First-principles data

compound  symmetry  case  functional  total magnetic moment per cell [μ_B]  maximum local spin moment [μ_B]
Li2CrF6  P42/mnm  Zn substitutional on Li, 1 in 8  r²SCAN  9  2.076